Computed values

Task: estimate the PBEsol result for a 2D sheet of Sn2PtSSe5 (in-plane εxx = εyy = +4.5%) (remark: doubtful).
Answer: E_vac − E_CBM 4.91 eV

Q: What does PBE0@PBE give for a sheet of Mo3S4Te2 (+1.6% uniaxial strain along a shortest lattice vector, other dimensions held) (remark: doubtful)?
A: The E_vac − E_CBM is 2.75 eV.

Q: What does HSE06@PBE give for a 2D sheet of SiPH6F (remark: doubtful)?
A: The E_vac − E_CBM is 1.98 eV.

Task: estimate the PBE0 result for a 2D sheet of WMoSe4.
Answer: E_vac − E_CBM 3.30 eV

Task: estimate the r2SCAN result for a 2D sheet of GeSb2Se4 (remark: doubtful).
Answer: E_vac − E_CBM 4.68 eV

Q: What does MS2 give for a 2D sheet of vanadium disulfide (VS2) (in-plane uniaxial ε = +3%, ⊥ shortest lattice translation)?
A: The E_vac − E_CBM is 5.92 eV.

Q: What does r2SCAN give for a 2D sheet of indium(III) chloride (InCl3)?
A: The E_vac − E_CBM is 3.96 eV.

Q: What does PBE0@PBE give for a sheet of In3Al2GaSe4Te2 (+3% uniaxial strain along a shortest lattice vector, other dimensions held)?
A: The E_vac − E_CBM is 3.57 eV.

Q: What does r2SCAN give for a sheet of SnZrSSe3?
A: The E_vac − E_CBM is 6.09 eV.

Q: What does PBEsol give for a 2D sheet of BiIn2SbTe6 (-1% uniaxial strain along the shortest lattice vector) (remark: doubtful)?
A: The E_vac − E_CBM is 5.09 eV.

Q: What does PW91 give for a 2D sheet of Al2SeS (remark: doubtful)?
A: The E_vac − E_CBM is 4.04 eV.

Q: What does PBE0@PBE give for a 2D sheet of CdSn5O6 (remark: doubtful)?
A: The E_vac − E_CBM is 2.71 eV.

Task: estimate the HSE06 result for a sheet of MnI2 (on the lattice of MgI2).
Answer: E_vac − E_CBM 3.17 eV

Q: What does HSEsol give for a 2D sheet of Bi2Br2ClI3 (remark: doubtful)?
A: The E_vac − E_CBM is 4.03 eV.

Task: estimate the PBEsol result for a sheet of SnBiSbSe4 (remark: doubtful).
Answer: E_vac − E_CBM 4.99 eV

Q: What does PBE give for a sheet of In3GaS4 (-1% biaxial strain in its plane) (remark: doubtful)?
A: The E_vac − E_CBM is 4.32 eV.

Q: What does LDA give for a 2D sheet of Mo3WS8 (in-plane εxx = εyy = +3.2%)?
A: The E_vac − E_CBM is 4.77 eV.

Q: What does r2SCAN+rVV10 give for a 2D sheet of InCr2FeO4I4 (remark: not the ground state)?
A: The E_vac − E_CBM is 5.04 eV.

Task: estimate the PBE result for a sheet of InSbSe3 (remark: doubtful).
Answer: E_vac − E_CBM 4.28 eV

Q: What does PBEsol give for a sheet of BiSbSe3 (-1% biaxial strain in its plane)?
A: The E_vac − E_CBM is 4.85 eV.

Task: estimate the HSE06@PBE result for a 2D sheet of Bi3SbTe6.
Answer: E_vac − E_CBM 4.27 eV

Task: estimate the rVV10 result for a 2D sheet of GeSb2Se2Te2 (remark: doubtful).
Answer: E_vac − E_CBM 5.61 eV

Task: estimate the r2SCAN result for a 2D sheet of Zr2As2ClBr (remark: doubtful).
Answer: E_vac − E_CBM 3.83 eV

Task: estimate the MS2 result for a 2D sheet of hafnium disulphide (HfS2) (in-plane εxx = εyy = +2.25%).
Answer: E_vac − E_CBM 5.01 eV